monoclinic HfO2 [P21/c], Sr on Hf's site next to Zr on Hf's site / HSE06 / magnetic moment (q = 0): 0 Bohr magnetons / magnetic moment (q = -1): 1 Bohr magnetons / magnetic moment (q = -2): 0 Bohr magnetons